First-principles data

With r²SCAN with semicore states, we obtain for a Ga atom (bonded to 5 O at 1.85 to 2.22 Å) in amorphous InGaZnO4 (cooled at 3 K/ps) (defect-free, quenched sample 2) (remark: such values missed their lab check; a learned potential made the glass) a ⁷¹Ga quadrupolar coupling constant C_Q of -19.4 MHz.